Computed values

the surface reaction CH3CHC_ads → CH2CHC_ads + H_ads on single-crystal Ru(10-15) was studied in rev-vdW-DF2, where its length of the breaking C-H bond in the transition state equals 1.44 Å, its absolute value of the transition-state imaginary frequency, frozen slab equals 788 cm^-1, its net atomic Bader charges summed over the adsorbate in the transition state equals -0.68 e and its ΔE_ZPE‡ for the forward reaction equals -0.09 eV. Within rev-vdW-DF2, the surface reaction CH2CH_ads → C2H2_ads + H_ads on single-crystal Ir(111) is found to have a length of the breaking C-H bond in the transition state of 1.37 Å, an absolute value of the transition-state imaginary frequency, frozen slab of 474 cm^-1, a net atomic Bader charges summed over the adsorbate in the transition state of -0.22 e and a ΔE_ZPE‡ for the forward reaction of -0.11 eV. the CH3NC(CH3)NCH + O → CH3NC(CH3)NC + OH reaction with all species adsorbed on Rh(111) was studied in rev-vdW-DF2, where its length of the breaking C-H bond in the transition state equals 1.47 Å, its H-O bond length in the transition state (forming bond) equals 1.18 Å, its absolute value of the transition-state imaginary frequency, frozen slab equals 1378 cm^-1, its net atomic Bader charges summed over the adsorbate in the transition state equals -0.92 e and its ΔE_ZPE‡ for the forward reaction equals -0.17 eV. Within rev-vdW-DF2, the surface reaction CH2C(O)CHC(C)O_ads → CHC(O)CHC(C)O_ads + H_ads on single-crystal Mo(111) is found to have a length of the breaking C-H bond in the transition state of 1.85 Å, an absolute value of the transition-state imaginary frequency, frozen slab of 745 cm^-1, a net atomic Bader charges summed over the adsorbate in the transition state of -2.88 e and a ΔE_ZPE‡ for the forward reaction of -0.19 eV. the CH3NC + O → CH2NC + OH reaction with all species adsorbed on Cu(111) was studied in rev-vdW-DF2, where its length of the breaking C-H bond in the transition state equals 1.52 Å, its H-O bond length in the transition state (forming bond) equals 1.14 Å, its absolute value of the transition-state imaginary frequency, frozen slab equals 928 cm^-1, its net atomic Bader charges summed over the adsorbate in the transition state equals -1.07 e and its ΔE_ZPE‡ for the forward reaction equals -0.15 eV. Within rev-vdW-DF2, the reaction CH2CHC(O)CHCHCHC* → CH2CHC(O)CHCCHC* + H* on Ni(111) is found to have a length of the breaking C-H bond in the transition state of 1.69 Å, an absolute value of the transition-state imaginary frequency, frozen slab of 874 cm^-1, a net atomic Bader charges summed over the adsorbate in the transition state of -1.31 e and a ΔE_ZPE‡ for the forward reaction of -0.17 eV. CH2OH(ads) → CHOH(ads) + H(ads) on Si-terminated C54-phase TiSi2(111) was studied in rev-vdW-DF2, where its length of the breaking C-H bond in the transition state equals 1.76 Å, its absolute value of the transition-state imaginary frequency, frozen slab equals 720 cm^-1, its net atomic Bader charges summed over the adsorbate in the transition state equals -1.06 e and its ΔE_ZPE‡ for the forward reaction equals -0.16 eV. surface decomposition of CH3CH2CH* to CH3CH2C* + H* on the Al termination of θ-CuAl2(001) was studied in rev-vdW-DF2 (remark: the surface itself rearranges), where its length of the breaking C-H bond in the transition state equals 1.60 Å, its absolute value of the transition-state imaginary frequency, frozen slab equals 1176 cm^-1, its net atomic Bader charges summed over the adsorbate in the transition state equals -2.08 e and its ΔE_ZPE‡ for the forward reaction equals -0.19 eV. Within rev-vdW-DF2, the surface reaction CH3C(CH2)CH3_ads → CH3C(CH)CH3_ads + H_ads on single-crystal W(110) is found to have a length of the breaking C-H bond in the transition state of 1.71 Å, an absolute value of the transition-state imaginary frequency, frozen slab of 743 cm^-1, a net atomic Bader charges summed over the adsorbate in the transition state of -0.94 e and a ΔE_ZPE‡ for the forward reaction of -0.14 eV. Within rev-vdW-DF2, CH2OH(a) → CHOH(a) + H(a) on NiAl(110)-Al/Ni is found to have a length of the breaking C-H bond in the transition state of 1.74 Å, an absolute value of the transition-state imaginary frequency, frozen slab of 749 cm^-1, a net atomic Bader charges summed over the adsorbate in the transition state of -1.07 e and a ΔE_ZPE‡ for the forward reaction of -0.15 eV.